Calculated properties

BiTe2 (C2/m) by r2SCAN shifted to the HSE06 gap + SOC => calculated absorption edge offset above E$_{g}$ 0.14 eV, photon energy at which the direct absorption coefficient reaches 10 μm⁻¹ 0.88 eV, direct absorption coefficient at 589 nm 61 per μm, ideal solar cell efficiency for a 0.5 μm thick absorber with direct absorption only 2.1 %
Tl(H$_{2}$)(SeH) (P2$_{1}$/c, #14) by HSE06 => calculated E$_{g}$ 2.83 eV